DFT results

Calculations on monoclinic ordered SrSn0.5Si0.5O3 [P21, no. 4] with PBEsol yield a B0 of 67 GPa.
Calculations on rhombohedral Ag5Pb [R32, no. 155] with r²SCAN yield a B0 of 85 GPa.